DFT results

Crystal, Symmetry, System, Theory, Result
(11-20)-oriented Fe2SeTe surface, "P-6m2, #187", t_film = 3.9 Å, PW91, density of states within about 0.2 eV of the Fermi energy 1.420 states/eV per atom; spin polarisation of the electronic states near the Fermi level -28.97 %; largest atomic spin magnetic moment 2.179 μB
SSeW, "R3m, #160", "atomically thin sheet, layer number N = 1", PET-MAD-S 1.6+D3(BJ) (machine-learned potential), cleavage energy E_cl 0.48 J/m2